First-principles data

Crystal & Symmetry & Functional & Result \\
\hline
ThRu₂SiC & #63 & DFT-r2SCAN & mean Bader charge (Th) 2.00 e; mean Bader charge (Ru) -0.40 e; mean Bader charge (Si) 0.04 e; mean Bader charge (C) -1.23 e \\
Ag₃Sn & #44 & DFT-r2SCAN & mean Bader charge (Ag) -0.08 e; mean Bader charge (Sn) 0.24 e \\